| Compound | Symmetry | System | Functional | Result | experimental value |
|---|---|---|---|---|---|
| wurtzite manganese(II) oxide | - | - | r2SCAN meta-GGA | largest local moment 3.88 μB; magnetization 0.00 T; FM stabilisation energy against the most favourable competing order -225 meV per magnetic atom | MnO (Fm-3m): ordered moment = 4.8 μB (for Mn) |
| VP2O7 | C2, No. 5 | bands: r2scan | r2SCAN meta-GGA | frontier d-band width W 0.64 eV; largest hopping integral in the frontier d bands 0.105 eV; energy spread of the frontier d-orbital levels 0.23 eV | - |